DFT results

We ran r2SCAN on N4Sc3Zr in Pm-3m and found that its phonon-limited resistivity at room temperature along the most conductive direction (r2SCAN) is 11.79 μΩ cm, its resistivity ratio of the least conductive to the most conductive direction at the r2SCAN level is 1, its electrical resistivity due to phonon scattering at 77 K, calculated with Ziman's formula and the r2SCAN functional is 0.46 μΩ cm, its temperature coefficient of the phonon-limited resistivity at room temperature in r2SCAN is 0.52 % per K, its Drude relaxation time at room temperature is 16.9 fs and its unscreened plasma frequency ωp from the r²SCAN functional is 4.96 eV.